{"formula": "diamond cubic silicon", "sg": "Fd-3m, cubic", "case": "Zn–C complex (Zn_{Si}–C_{i}), net spin 1 μB at charge +1 and 0 μB at charge 0", "xc": "HSE06 hybrid DFT", "remark": "it has rearranged away from the named sites; the same atoms are lower as another defect; such energies were too low in their lab check", "photon energy of vertical emission on electron capture at charge +1, if radiative [eV]": 0.51, "vertical excitation energy from the defect level to the CBM, initial charge state 0 [eV]": 1.05, "photon energy of vertical emission on hole capture at charge 0, if radiative [eV]": 0.09, "vertical optical ionization energy, hole to the valence band, initial charge state +1 [eV]": 0.63}
{"formula": "SnF4 (001) surface", "case": "reaction Sn(NH2)3* + F* + NH3(g) → Sn(NH2)4* + HF(g) at a top Sn atom (originally bonded to 6 F), 1.65 nm² cell", "xc": "RPBE//r2SCAN+rVV10", "remark": "not checked against measurements; a state may be metastable", "energy of reaction for ligand uptake [eV]": 0.51}
{"formula": "clean Ge(001)-2×1", "case": "band of the antisymmetric As-H stretch of AsH2 bonded to Ge (one mode per cell) at the reacting site after the step AsH3(g) → AsH2* + H* (at the two atoms of one dimer (bare Ge and bare Ge)), 2.6 nm² cell", "xc": "GGA-PBEsol", "remark": "the product may have lower forms", "harmonic frequency ω [cm^-1]": 2075}
{"formula": "amorphous InGaZnO4 with a surface OH density of 6.9 nm⁻²", "case": "band of the O-H stretch of hydrogen-bonded OH bonded to Ga and In (one mode per cell) at the reacting site after the step O-GaMe2* + H2O → O-GaMe(OH)* + CH4 (earlier: GaMe3 binds at O-H and loses Me as CH4), 1.2 nm² cell", "xc": "GGA-PBEsol", "remark": "not checked against measurements; one small patch, and a learned potential made the glass; the product may have lower forms", "per-cell infrared absorption intensity for light polarized normal to the surface [km/mol]": 4.8}
{"formula": "rutile (titanium dioxide)", "case": "Os dopant on a Ti site (OsTi), charge 0, spin 1, about D2h symmetry, nucleus: Ti with 6 O at 1.92 to 1.97 Å, 3.59 Å from the atom with the most spin, mean of 4 alike", "xc": "r2SCAN on HSE06 geometries", "Voronoi atomic spin population ρ [electrons]": 0.005}
{"formula": "transition state for the gas-phase protolysis reaction SiH2Br2 + H2 → SiH3Br + HBr", "case": "singlet path", "xc": "ωB97X-D3(BJ)", "forming H–Br bond length [Å]": 1.89, "Mayer bond order of the developing hydrogen–bromine bond": 0.25}
{"formula": "amorphous ternary oxide containing indium and zinc in a mole ratio of 1 to 1", "case": "In atom (bonded to 5 O; to 6 O without the defect; 2.31 Å from the defect) at an O vacancy (charge 0; the missing O was bonded to 3 In; nearest metals In at 2.0 Å, In at 2.3 Å, In at 2.6 Å, Zn at 3.2 Å and Zn at 3.3 Å)", "xc": "HSE06 on r2SCAN geometries", "remark": "such values missed their lab check, which had only other elements; a learned potential made the glass; it may ionize in a larger cell", "¹¹⁵In quadrupolar coupling constant C_Q [MHz]": 248}
{"formula": "O vacancy near the interface of HfO2/SiO2 on the Si(001) substrate", "case": "0.4 Å into the amorphous SiO2 from interface 3, the second interface of SiO2 with HfO2, at a site bonded to 2 Hf + 1 Si", "xc": "HSE06 hybrid DFT", "remark": "one site in one model", "net spin magnetic moment in charge state +1 [μB]": 1, "minimum Hf–Hf distance across the vacancy (q = +1) [Å]": 3.39, "maximum Hirshfeld spin moment on a single atom (Hf), charge state +1 [μB]": 0.36}
{"formula": "x = 1.5 composition of a-SiOₓ modeled by Si44O66", "case": "reaction Si-O + H2 → Si-H + H-O of one molecule with one Si-O bond, mean over 3 typical bonds", "xc": "r2SCAN on r2SCAN+rVV10 geometries", "remark": "barely checked against measurements; the glass is a bond-switching model; probably about 0.2 eV too low, to judge by coupled cluster on molecules; at some sites the attacked bond doesn't fully break; at some sites a higher saddle may lie on the way", "saddle-point energy (isolated molecule + pristine glass taken as zero) [eV]": 2.75, "transition-state energy above the molecule's lowest state beside the bond [eV]": 2.63}
{"formula": "single Co adatom at a type-A step edge (square microfacet) of Pt(111)", "xc": "transition-state theory on r2SCAN+rVV10 with PBEsol's prefactor", "remark": "this method missed its lab check on barriers; the slab's magnetism may be an artefact; the prefactor is assumed, and may be tenfold off", "single-path rate of adatom descent at the step via atomic exchange at 25 °C [s⁻¹]": 1e+06, "single-path rate of adatom descent at the step via atomic exchange at 100 °C [s⁻¹]": 2e+07, "single-path rate of adatom descent at the step via atomic exchange at 250 °C [s⁻¹]": 6.2e+08, "single-path rate of adatom descent at the step via atomic exchange at 400 °C [s⁻¹]": 4.1e+09}
{"formula": "IrAl", "sg": "Pm-3m, cubic", "case": "vacancy-mediated migration of Bi, on Al's site, paired with a vacancy of Al", "xc": "RPBE on r2SCAN geometries", "remark": "not checked against measurements", "binding energy of the solute–vacancy pair (positive values mean binding) [eV]": 0.57}
{"formula": "bare Ru(0001)", "case": "one impact of a neutral 25 eV Ar atom, incident along the normal, on a line that passes 0.77 Å from Ru at the top and 1.30 Å from Ru 2.0 Å below the top, slab at 0 K, depths below the host's highest atom, negative above it", "xc": "r2SCAN molecular dynamics", "remark": "one trajectory, not a mean", "potential energy change at 37.7 fs [eV]": 7.72, "potential energy change at 48.3 fs [eV]": 9.73, "potential energy change at 67 fs [eV]": 6.58, "potential energy change at 75.8 fs [eV]": 7.87, "potential energy change at 84.5 fs [eV]": 8.78, "potential energy change at 102 fs [eV]": 9.32}
{"formula": "palladium silicide", "sg": "P-62m, hexagonal", "case": "cleavage on the (10-10) plane, Fe2P-type structure, cut between atomic planes 1.49 Å apart, with Pd and Si outermost on one side and Pd on the other", "xc": "r2SCAN meta-GGA", "decohesion stress at 1.4 Å opening without atomic relaxation [GPa]": 13.7, "decohesion stress at 1.9 Å opening without atomic relaxation [GPa]": 7.50, "decohesion stress at 2.6 Å opening without atomic relaxation [GPa]": 2.94, "decohesion stress at 3.6 Å opening without atomic relaxation [GPa]": 0.64}
{"formula": "amorphous indium gallium oxide (1:5 In:Ga) with one O replaced by F", "case": "mean over sites", "xc": "DD-PBE0", "remark": "a learned potential made the glass; not checked against measurements; some of its traps are shallow in r2SCAN, and may ionise in a larger cell", "(+1/−1) transition level below the conduction band [eV]": 0.02}
{"formula": "hydroxylated α-cristobalite SiO2(101) (single silanols, 4.9 OH/nm²)", "case": "band of the bend of OH bonded to Si (mixed with the motion of the slab's own bonds; 2 modes per cell) at the reacting site after the step O-MoCl4* + BEt3 → O-MoEtCl3* + BEt2Cl (earlier: MoCl5 binds at O-H and loses Cl as HCl), 1.6 nm² cell", "xc": "r2SCAN+rVV10", "remark": "such values missed their lab check in r2SCAN+rVV10; the product may have lower forms; less sure, as it couples to atoms that were held", "intensity-weighted average harmonic wavenumber [cm^-1]": 849}
{"formula": "bare β-Si3N4(0001)", "case": "C atom (bonded to 3 F and C; one of 2 alike) of intact adsorbed hexafluoroacetylacetone (enol), coverage 0.67 per nm²", "xc": "PBEsol ΔSCF on r2SCAN+rVV10 geometries", "remark": "not checked against measurements; the surface is metastable, as it has a lower form; at best metastable, as a reacted form is lower", "ΔBE(C 1s) relative to the C bonded to 3 F and C in gaseous hfacH, average of 2 such atoms [eV]": -1.29}
{"formula": "amorphous In-Ga-Zn oxide (In:Ga:Zn = 1:1:4)", "case": "Zn atom (bonded to 4 O at 1.97 to 2.09 Å), defect-free, quenched sample 6", "xc": "r2SCAN meta-GGA", "remark": "such values missed their lab check; a learned potential made the glass", "electric quadrupole interaction constant C_Q(⁶⁷Zn) [MHz]": 14.9, "electric-field-gradient (EFG) asymmetry η": 0.83}
{"formula": "In2O3 (amorphous)", "case": "In atom (neighbours O at 2.13, 2.18, 2.20, 2.25 and 2.29 Å; H at 1.89 Å; nearest metal In at 3.21 Å; 1.89 Å from the defect) at an O vacancy holding one H (charge +1; as H on metal; the missing O was bonded to 4 In; nearest metals In at 2.3 Å, In at 2.4 Å, In at 2.5 Å, In at 2.6 Å and In at 3.5 Å)", "xc": "r2SCAN meta-GGA", "remark": "not checked against measurements; a learned potential made the glass; without the cell's charged background, about 0.2 eV higher per unit of positive charge; with the core hole its sign may differ", "initial-state ΔBE(In 1s) vs. the In mean in the defect-free film [eV]": 0.15, "In 1s binding energy shift in the initial-state approximation, relative to the same atom without the defect [eV]": 0.06}
{"formula": "pristine wurtzite ZnO(10-10)", "case": "etch step CF3I(g) → CF3 (on 1 O) + I (on 2 Zn) (CF3I breaking its C-I bond), 1.34 nm² cell", "xc": "r2SCAN+rVV10", "remark": "not checked against measurements", "activation energy from the adsorbed state [eV]": 1.55, "ΔE‡ measured from the separated reactants [eV]": 0.63, "reverse barrier height [eV]": 3.72}
{"formula": "hydroxylated m-HfO2(001) with 7.6 bridging OH/nm²", "case": "band of the antisymmetric Hf-O stretch of O bonded to two Hf and Mo (mixed with the skeletal bend at Mo bonded to Cl and five O; skeletal bend at Hf bonded to seven O; one mode per cell) at the reacting site before the step O-H* + O-MoO2Cl* → (O)2MoO2* + HCl (earlier: MoO2Cl2 binds at O-H and loses Cl as HCl), 1.1 nm² cell", "xc": "GGA-PBEsol", "remark": "not checked against measurements; less sure, as it couples to atoms that were held; rough, from few k-points", "sum of the two in-plane components of the infrared intensity per cell [km/mol]": 520}
{"formula": "hexagonal lanthanum oxide", "case": "C dopant on a La site (CLa), net spin 1 μB at charge -2 and 2 μB at charge -3, in a metastable form at charge -3", "xc": "DD-r2SCAN", "remark": "it has rearranged away from the named sites; one charge is never the lowest (negative U); the same atoms are lower as another defect; the host itself traps this carrier about as well", "(−2/−3) triple acceptor level above the valence band [eV]": 5.40, "(−2/−3) triple acceptor level below the conduction band [eV]": 0.63}
{"formula": "the gas-phase dissociative ionization e⁻ + PH2(hmds) → PH2⁺ + hmds + 2 e⁻", "case": "hmds: bis(trimethylsilyl)amido", "xc": "B2GP-PLYP-D3(BJ)//ωB97X-D3(BJ)", "remark": "not checked against measurements", "thermochemical reaction threshold ΔE(0 K) [eV]": 13.21}
{"formula": "clean (110) surface of RuAl", "case": "surface Ru atom (bonded to 6 Al and 4 Ru, and to Ru of the adsorbate; 0.1 Å above the adsorbate-free surface's top heavy atom; Ru-Al 2.53 to 2.63 Å, Ru-Ru 2.98 to 3.10 Å, Ru-adsorbate Ru 3.02 Å) beside intact adsorbed (benzene)(1,3-cyclohexadiene)ruthenium, coverage 1.00 per nm²", "xc": "RPBE ΔSCF on r2SCAN+rVV10 geometries", "remark": "its lab check passed, but had no case like this; partly dissociated, with a bond stretched by over 18%; at best metastable, as a reacted form is lower", "ΔBE(Ru 3d5/2) vs. the substrate peak [eV]": -0.03}
{"formula": "tantalum nitride", "sg": "P-6m2, hexagonal", "case": "cleavage through a sheet of Cl on N sites in the (10-10) plane, WC-type structure, 2.95 Cl per nm² or 1 per 4 primitive cells of the plane, neutral cell, cut between atomic planes 1.70 Å apart, with N outermost on one side and Ta on the other", "xc": "r2SCAN meta-GGA", "remark": "not checked against measurements; r2SCAN probably overstates the clean faces' magnetism; the clean faces are a reconstruction, which may need heat to form", "change in relaxed work of separation per Cl atom (bulk-to-surface segregation energy, negative if embrittling) [eV]": -5.71, "relative change in relaxed work of separation with respect to the pure crystal [%]": -64.7, "Griffith work of fracture after relaxation (both fracture surfaces together) [J/m^2]": 1.47}